DFT results

rev-vdW-DF2 gives the reaction Si3H8* → SiH3SiHSiH3* + H* on Si-terminated IrSi(011) (axes b < a < c) precovered with 4.4 PF3 per nm² (simulation cell of 1.57 nm² in the surface plane) (remark: not checked against measurements; an adsorbate has partly split) a reaction energy (each species adsorbed separately) of -0.85 eV.
PBEsol predicts that the band of the rock of CH3 bonded to C (mixed with the C-C stretch of CH3 bonded to C; the 3rd highest in wavenumber of 4 such; 2 modes per cell) at the reacting site before the step O-AlMe(OiPr)* + H2O → O-Al(OH)(OiPr)* + CH4 (earlier: AlMe2(OiPr) monomer binds at O-H and loses Me as CH4) on amorphous InGaZnO4 slab bearing 6.9 OH per square nanometer of surface (lateral cell size 1.2 nm²) (remark: such values missed their lab check in r2SCAN+rVV10; one small patch, and a learned potential made the glass) has a harmonic wavenumber (intensity-weighted mean) of 899 cm-1.
r²SCAN+rVV10 on rev-vdW-DF2 geometries predicts that an ordered monolayer of the aminosilane C16H21NSi (O-H* + R-SiMe2(NMe2) → O-SiMe2R* + HNMe2, R = biphenyl-4-yl) on 4H-SiC(0001) surface with 1 ML OH (one per outermost Si atom) (surface density 3.05 molecules per nm², 2 in each cell) (remark: not checked against measurements; on the hexagonally stacked one of this polytype's two terraces) has a reaction energy per molecule (from the uncoated surface and the gas, negative if favourable) of -0.43 eV.
r²SCAN with half a core hole predicts that the O atom (of those within 4 Å) whose 1s level changes most at an O vacancy (charge 0) in amorphous In-Ga-Zn-O (In:Ga:Zn = 1:2:1) (remark: such values missed their lab check; a learned potential made the glass; some sites include a lasting rearrangement of the glass) has a shift of the onset of the O K-edge absorption (relative to the same atom without the defect, mean over the 4 sites where it's bonded to 1 In and 2 Ga) of -0.35 eV, a shift of the onset of the O K-edge absorption (relative to the same atom without the defect, mean over the 9 sites where it's bonded to 1 In, 1 Ga and 1 Zn) of -0.28 eV, a shift of the onset of the O K-edge absorption (relative to the same atom without the defect, mean over the 3 sites where it's bonded to 1 In, 1 Ga and 2 Zn) of -0.42 eV, a shift of the centroid of the O K-edge absorption (relative to the same atom without the defect, mean over 32 sites) of -0.07 eV, a shift of the centroid of the O K-edge absorption (relative to the same atom without the defect, lowest of 32 sites) of -0.53 eV and a shift of the centroid of the O K-edge absorption (relative to the same atom without the defect, highest of 32 sites) of 0.74 eV.
r²SCAN+rVV10 gives polar orthorhombic (Pca21) ZrO2 with Ga on 6.25% of the cation sites and compensating vacancies on 1.56% of the O sites ((111) film at 0% biaxial strain, one quasi-random Zr30Ga2O63 cell, lowest unconstrained path found for polarization reversal in 32 formula units) (remark: not checked against measurements) a switching barrier of 23.4 meV per formula unit.
r²SCAN+rVV10 gives Ag adatom on graphene, biaxial tensile strain ε = 3%, single-adatom limit a distance to the nearest C atom (at the easiest hop's saddle) of 2.75 Å, a height above the clean surface's outermost atom (at the easiest hop's saddle) of 2.67 Å, a Bader charge (at the easiest hop's saddle) of 0.04 e and a magnitude of its Hirshfeld spin moment (at the easiest hop's saddle) of 0.82 μB.
rev-vdW-DF2 predicts that CHCC* → CHC* + C* on Al-terminated NiAl(100) (remark: not checked against measurements) has a reaction energy (each species adsorbed separately) of -0.13 eV.
RPBE//r²SCAN+rVV10 gives the reaction In(dmae)* + 2 F* → In vacancy + InF2(dmae)(g) (dmae = 2-dimethylaminoethoxide) at a top In atom (originally bonded to 6 F) on (01-12) surface of InF3 (lateral cell area of 1.17 nm²) (remark: not checked against measurements) a desorption energy of the etch product of 2.66 eV.
HISS predicts that an O vacancy near the interface of amorphous SiO2 on β-Ga2O3(010) (5.8 Å into the amorphous SiO2 from interface 1, at a site bonded to 2 Si) (remark: one site in one model; a metastable level in HSE06; the same calculation in HSE06 missed its lab check) has a transition level above valence band of β-Ga2O3 (+1/0) of 2.47 eV.
r²SCAN gives an O atom (bonded to 2 In and 1 Ga; 2.98 Å from the defect) at an O vacancy holding one H (charge -1; as H on metal; the missing O was bonded to 2 In and 1 Ga; nearest metals Ga at 1.8 Å, In at 2.0 Å, In at 2.4 Å, In at 3.4 Å and In at 3.5 Å) in amorphous In-Ga oxide (In:Ga = 2:1) (remark: not checked against measurements; a learned potential made the glass; it may ionize in a larger cell; metals trap two of the electrons, and in HSE06 such forms are almost never as stable as charge +1; includes a lasting rearrangement of the glass; without the cell's charged background, about 0.2 eV higher per unit of positive charge; with the core hole its sign may differ) an initial-state O 1s binding-energy shift (relative to its element's mean in the defect-free film) of 0.48 eV and an initial-state O 1s binding-energy shift (relative to the same atom without the defect) of 0.04 eV.
LAK on r²SCAN geometries gives a Zn atom (bonded to 4 O; 2.95 Å from the defect) at interstitial H (charge -1; as H on metal; nearest metals Zn at 1.6 Å, Zn at 1.7 Å, Zn at 2.5 Å, Zn at 3.0 Å and Ga at 3.0 Å) in Ga-Zn-O in the amorphous phase (Ga:Zn at. ratio 1:5) (remark: such values missed their lab check; a learned potential made the glass; usually not the lowest form at this charge; includes a lasting rearrangement of the glass) a quadrupole coupling C_Q of ⁶⁷Zn of -30.2 MHz.
RPBE on rescaled rev-vdW-DF2 geometries gives a substitutional Nb atom in the top layer of Ta(110) (remark: the same calculation in rev-vdW-DF2 missed its lab check on pure metals) a substitution energy (Nb taken from solid Nb, Ta returned to solid Ta) of -0.20 eV and a segregation energy (from the like site 4.6 Å deep, negative if this site is favored) of -0.19 eV.
HISS predicts that an O vacancy with added 2 H near the interface of amorphous HfO2 on amorphous SiO2 (5.5 Å into the amorphous SiO2 from interface 1) (remark: one site in one model; the passivant doesn't stay bonded at the defect; its depth differs with its charge; not checked against measurements) has a passivation reaction energy (negative if exothermic) exchanging atoms with H2 molecules (Fermi level at mid-gap of amorphous HfO2) of -0.13 eV.
r²SCAN predicts that vacancy-assisted Pd migration in ZrC [Fm-3m] (substituting for Zr, as a complex with a vacant Zr site) has a Bader charge of Pd (at the transition state) of -0.20 e, a magnetic moment of Pd (at the transition state) of 0 μB, a relaxation volume (at the transition state) of 1.6 Å³ and a shortest Pd-C distance (at the transition state) of 2.30 Å.
HSE06 on r²SCAN geometries gives an O atom (bonded to 1 Ga and 2 Zn; 3.10 Å from the defect) at an O vacancy (charge 0; the missing O was bonded to 1 In, 1 Ga and 2 Zn; nearest metals Ga at 1.6 Å, Zn at 1.7 Å, In at 2.1 Å, Zn at 2.6 Å and Ga at 3.3 Å) in amorphous In-Ga-Zn-O (In:Ga:Zn = 1:1:4) (remark: such values missed their lab check; a learned potential made the glass) a quadrupole coupling C_Q of ¹⁷O of 5.62 MHz.
r²SCAN gives In_N in Ta4N3 [I4/mmm] (rocksalt superstructure with ordered vacancies, minimum over the inequivalent sites) (remark: not checked against measurements; the ideal crystal is unstable in this method) a solution energy (against bulk In and N2) of 10.47 eV.